[EAM (force field)] TiTa(100) slab (space group Cmmm), slab thickness = 4.6 Å: γ_surf = 1.6 J m-2
[rev-vdW-DF2] B4PN3 (space group Imm2): calculated energy band gap = 1.4 eV
[PBEsol] CuAl2-type FeGe2, Cr_Fe defect, substituted fraction x = 1/8: cell length a = 5.830 Å, c = 4.875 Å, avg. dopant–NN distance (10 neighbors) = 2.504 Å, change in cell volume per atom = 0.728 %
[SOGGA] Mn2B (space group I4/mcm), vanadium substitutional on Mn, substituted fraction x = 1/16: electronic density of states near the Fermi level (within about 0.4 eV) = 0.945 states/eV per atom
[PBEsol] ordered In0.75Ga0.25Te(11-20) slab (space group R-3m), slab thickness = 10.7 Å: electron work function = 4.4 eV
[PET-MAD-S 1.6 (machine-learned potential)] TiMo2RuN4 (space group P-3m1): formation enthalpy = -0.6 eV atom⁻¹
[PBEsol] LaNiCu2(001) slab (space group P-1), slab thickness = 12.0 Å: electron work function = 4.2 eV
[PBEsol] Au5AgZn4(110) slab (space group P4/mmm), slab thickness = 8.6 Å: electron work function = 4.8 eV